Computed values

compound; case; theory; remark; indium-115 quadrupolar coupling C_Q [MHz]
amorphous InGaZnO₄ cooled from the melt at 270 K/ps; "In atom (bonded to 6 O; 3.58 Å from the defect) at an O vacancy (charge +2; the missing O was bonded to 1 In, 1 Ga and 1 Zn; nearest metals Zn at 1.7 Å, In at 2.1 Å, Ga at 2.9 Å, Zn at 3.2 Å and Zn at 3.5 Å)"; LAK on r²SCAN geometries; "such values missed their lab check, which had only other elements; a learned potential made the glass; includes a lasting rearrangement of the glass"; 175